Simulation summary

According to HSE06 on r²SCAN geometries, an O atom (bonded to 3 Ga; 2.87 Å from the defect) at an O vacancy holding one H (charge +1; as H on metal; the missing O was bonded to 2 Ga and 2 Zn; nearest metals Ga at 1.8 Å, Ga at 2.3 Å, Zn at 2.3 Å, Zn at 2.5 Å and Zn at 3.2 Å) in amorphous InGaZnO_x (In/Ga/Zn molar ratio 1/3/6) (remark: such values missed their lab check; a learned potential made the glass) has a ¹⁷O quadrupolar coupling constant C_Q of 5.99 MHz. According to r2SCAN meta-GGA, an O atom (bonded to 1 In and 2 Ga; 3.73 Å from the defect) at interstitial H (charge -1; as H on metal; nearest metals Zn at 1.6 Å, Zn at 1.7 Å, Zn at 2.9 Å, Zn at 3.1 Å and In at 3.3 Å) in reduced-density amorphous InGaZnO$_4$ (ρ = 5.53 g cm⁻³) (remark: such values missed their lab check; a learned potential made the glass; usually not the lowest form at this charge) has a ¹⁷O quadrupolar coupling constant C_Q of 5.27 MHz and a η$_Q$ of 0.17. At the r²SCAN with semicore states level, an O atom (bonded to 3 Ga at 1.83 to 2.01 Å) in amorphous Ga2O3 (defect-free, quenched sample 2) (remark: such values missed their lab check; a learned potential made the glass) shows a ¹⁷O quadrupolar coupling constant C_Q of 5.42 MHz. According to r2SCAN meta-GGA, an O atom (of a hydroxyl; neighbours Ga at 1.94 Å (which has 4 O), Zn at 2.19 Å (5 O), Zn at 2.31 Å (4 O); H at 0.973 Å; 0.97 Å from the defect) at interstitial H (charge +1; as a hydroxyl; nearest metals Zn at 2.4 Å, Ga at 2.5 Å, In at 2.7 Å, Zn at 2.8 Å and Ga at 3.1 Å) in amorphous InGaZnO_x (In/Ga/Zn molar ratio 2/1/1) (remark: such values missed their lab check; a learned potential made the glass) has a ¹⁷O quadrupolar coupling constant C_Q of -5.94 MHz and a η$_Q$ of 0.76. At the r2SCAN meta-GGA level, an O atom (bonded to 1 In, 1 Ga and 2 Zn at 1.83 to 2.25 Å) in amorphous In-Ga-Zn oxide (In:Ga:Zn = 2:1:2) (defect-free, quenched sample 3) (remark: such values missed their lab check; a learned potential made the glass) shows a ¹⁷O quadrupolar coupling constant C_Q of -2.51 MHz and a η$_Q$ of 0.66. At the LAK on r²SCAN geometries level, an O atom (bonded to 2 Ga and 1 Zn; 3.11 Å from the defect) at an O vacancy (charge +2; the missing O was bonded to 3 Ga and 1 Zn; nearest metals Ga at 2.1 Å, Ga at 2.3 Å, Ga at 2.8 Å, Zn at 2.9 Å and Ga at 3.1 Å) in amorphous Ga-Zn oxide (Ga:Zn = 5:1) (remark: such values missed their lab check; a learned potential made the glass; includes a lasting rearrangement of the glass; the sign means little, as η is near 1) shows a ¹⁷O quadrupolar coupling constant C_Q of -5.88 MHz. At the r2SCAN meta-GGA level, an O atom (bonded to 2 In and 1 Zn at 1.92 to 2.10 Å) in amorphous In-Ga-Zn oxide (In:Ga:Zn = 1:2:1) (defect-free, quenched sample 4) (remark: such values missed their lab check; a learned potential made the glass) shows a ¹⁷O quadrupolar coupling constant C_Q of 5.56 MHz and a η$_Q$ of 0.41. According to HSE06 on r²SCAN geometries, an O atom (bonded to 2 In and 2 Zn; 2.90 Å from the defect) at interstitial H (charge -1; as H on metal; nearest metals In at 1.7 Å, Ga at 2.5 Å, Ga at 2.6 Å, Zn at 3.2 Å and Ga at 3.3 Å) in amorphous InGaZnO_x (In/Ga/Zn molar ratio 2/2/1) (remark: such values missed their lab check; a learned potential made the glass; usually not the lowest form at this charge; includes a lasting rearrangement of the glass) has a ¹⁷O quadrupolar coupling constant C_Q of 1.24 MHz. At the HSE06 on r²SCAN geometries level, an O atom (bonded to 3 In at 2.06 to 2.12 Å) in amorphous In2O3 (defect-free, quenched sample 3) (remark: such values missed their lab check; a learned potential made the glass) shows a ¹⁷O quadrupolar coupling constant C_Q of 3.84 MHz. At the LAK on r²SCAN geometries level, an O atom (bonded to 3 In and 2 Zn; 3.03 Å from the defect) at an O vacancy (charge 0; the missing O was bonded to 3 In and 1 Zn; nearest metals In at 2.0 Å, In at 2.0 Å, In at 2.7 Å, Zn at 2.7 Å and Zn at 2.9 Å) in amorphous In-Zn oxide (In:Zn = 1:3) (remark: such values missed their lab check; a learned potential made the glass; it may ionize in a larger cell) shows a ¹⁷O quadrupolar coupling constant C_Q of 1.46 MHz. At the r2SCAN meta-GGA level, an O atom (bonded to 3 In and 1 Ga; 3.93 Å from the defect) at an O vacancy holding one H (charge +1; as H on metal; the missing O was bonded to 2 In and 1 Ga; nearest metals Ga at 1.9 Å, In at 2.0 Å, In at 2.1 Å, Ga at 3.4 Å and In at 3.6 Å) in In-Ga-O in the amorphous phase (In:Ga at. ratio 2:1) (remark: such values missed their lab check; a learned potential made the glass) shows a ¹⁷O quadrupolar coupling constant C_Q of 3.02 MHz and a η$_Q$ of 0.63. At the HSE06 on r²SCAN geometries level, an O atom (bonded to 1 In and 2 Ga; 3.79 Å from the defect) at interstitial H (charge +1; as a hydroxyl; nearest metals Ga at 2.4 Å, In at 2.7 Å, In at 2.8 Å, Ga at 3.1 Å and Ga at 3.3 Å) in In-Ga-O in the amorphous phase (In:Ga at. ratio 1:1) (remark: such values missed their lab check; a learned potential made the glass) shows a ¹⁷O quadrupolar coupling constant C_Q of 4.44 MHz.